Within ωB97X-D3(BJ), an intermediate in the Pt(CH<sub>2</sub>CHCH<sub>2</sub>)(SiH<sub>3</sub>) + SiH<sub>3</sub>CH<sub>2</sub>CHCH<sub>2</sub> channel of the gas-phase Pt(CH<sub>2</sub>CHCH<sub>2</sub>)<sub>2</sub> + Si<sub>2</sub>H<sub>6</sub> reaction (singlet state, reacting bonds present: old Pt–C and new Pt–Si only) is found to have an interatomic distance R(Pt-C) for the bond cleaved during the reaction of 2.16 Å, a Mayer bond order (MBO) of the Pt–C bond cleaved during the reaction of 1.48, a bond length d_Si–Si of the cleaving bond of 3.04 Å, a bond order (Mayer) of the cleaving Si–Si bond of 0.19, a Pt-Si internuclear distance for the bond formed in going from reactants to products of 2.34 Å and a Mayer bond order (MBO) of the Pt–Si bond created during the reaction of 0.82. the transition state of the gas-phase ligand exchange Pt(CH3)2(cod) + BH3 → PtH(CH3)(cod) + BH2CH3 (singlet path; cod: 1,5-cyclooctadiene) was studied in ωB97X-D3(BJ), where its breaking Pt–C bond length equals 2.13 Å, its Mayer bond order for the Pt-C bond being cleaved equals 0.77, its breaking B–H bond length equals 1.22 Å, its Mayer bond order for the B-H bond being cleaved equals 0.90, its forming Pt–H bond length equals 2.31 Å and its Mayer bond order (MBO) of the Pt–H bond being formed equals 0.03. Within ωB97X-D3(BJ), the transition state for gas-phase ligand exchange between Pt(CH<sub>3</sub>)<sub>2</sub>(CO)<sub>2</sub> and BH<sub>3</sub> to give PtH(CH<sub>3</sub>)(CO)<sub>2</sub> and BH<sub>2</sub>CH<sub>3</sub> (singlet pathway) is found to have a breaking Pt–C bond length of 2.18 Å, a Mayer bond order for the Pt-C bond being cleaved of 0.69, a breaking B–H bond length of 1.23 Å, a Mayer bond order for the B-H bond being cleaved of 0.89, a forming Pt–H bond length of 2.17 Å and a Mayer bond order (MBO) of the Pt–H bond being formed of 0.04. gaseous Pt(CO)3(PH3) was studied in PBE0-D3(BJ), where its distance from the central Pt to the ligand C atom equals 1.932 Å, its distance from the central Pt to the ligand P atom equals 2.343 Å, its intrinsic atomic orbital charge on the central Pt equals 0.68 e and its atoms-in-molecules (AIM) charge of the central Pt atom equals 0.14 e. Within ωB97X-D3(BJ), the gas-phase silylation Pt(CH3)3Cp + SiH4 → Pt(SiH3)(CH3)3 + CpH is found to have a length of the reacting Pt–C bond in the first reactant of 2.32 Å, a Mayer bond order (MBO) of the reactive Pt–C bond in the first reactant of 1.37, a Hirshfeld partial charge on the Pt atom of the first reactant of 0.49 e, a length of the reacting H–Si bond in the second reactant of 1.48 Å and a Mayer bond order of the second reactant's reacting hydrogen–silicon bond of 0.96. the product complex of the gas-phase ligand exchange Pt(CH3)3Cp + AlH3 → PtH(CH3)3 + AlH2Cp (in the singlet electronic state) was studied in ωB97X-D3(BJ), where its interatomic distance R(Pt-C) for the bond cleaved during the reaction equals 2.51 Å, its Mayer bond order (MBO) of the Pt–C bond cleaved during the reaction equals 0.47, its interatomic distance R(Al-H) for the bond cleaved during the reaction equals 3.67 Å, its Mayer bond order (MBO) of the Al–H bond cleaved during the reaction equals 0.00, its Pt-H internuclear distance for the bond formed in going from reactants to products equals 1.54 Å and its Mayer bond order (MBO) of the Pt–H bond created during the reaction equals 0.85. gaseous Pt(CO)2(OH2) (name: aquadicarbonylplatinum) was studied in ωB97X-D3(BJ), where its distance between the central Pt atom and a coordinating C atom equals 1.891 Å, its distance between the central Pt atom and a coordinating O atom equals 2.603 Å, its angle C-Pt-C equals 140 degrees and its C-Pt-O bond angle equals 110 degrees. Within ωB97X-D3(BJ), the transition state of the gas-phase ligand exchange Pt(MeCp)(CH3)3 + Zn(C2H5)2 → Pt(C2H5)(MeCp)(CH3)2 + Zn(C2H5)(CH3) (singlet pathway) is found to have a breaking Pt–C bond length of 2.20 Å, a Mayer bond order for the Pt-C bond being cleaved of 0.78, a breaking Zn–C bond length of 2.00 Å, a Mayer bond order for the Zn-C bond being cleaved of 0.90, a forming Pt–C bond length of 3.03 Å and a Mayer bond order (MBO) of the Pt–C bond being formed of 0.08. Within ωB97X-D3(BJ), the product complex of the gas-phase ligand exchange Pt(CH3)3Cp + AlH3 → PtH(CH3)2Cp + AlH2(CH3) (in the singlet electronic state) is found to have an interatomic distance R(Pt-C) for the bond cleaved during the reaction of 3.94 Å, a Mayer bond order (MBO) of the Pt–C bond cleaved during the reaction of 0.00, an interatomic distance R(Al-H) for the bond cleaved during the reaction of 2.06 Å, a Mayer bond order (MBO) of the Al–H bond cleaved during the reaction of 0.17, a Pt-H internuclear distance for the bond formed in going from reactants to products of 1.56 Å and a Mayer bond order (MBO) of the Pt–H bond created during the reaction of 0.70.